Calculated properties

| Crystal | Case | Method | Remark | Core-level Hf 4f7/2 binding energy (from the vacuum level of the adsorbate-free surface, calibrated to one measured line) [eV] |
|---|---|---|---|---|
| bare a-HfO₂ | surface Hf atom (bonded to 5 O, and to Cl of the adsorbate; 1.7 Å below the adsorbate-free surface's top heavy atom) beside reacted SiMe3Cl (split into C3H9Si (on O) and Cl (on Hf)), surface coverage 0.84 nm⁻² | HSE06 ΔSCF on r2SCAN+rVV10 geometries | its lab check passed, but had no case like this; one small patch, and a learned potential made the glass; its calibration, in a metal, may not carry over; other products may be lower; less sure for a transition metal in a compound | 22.03 |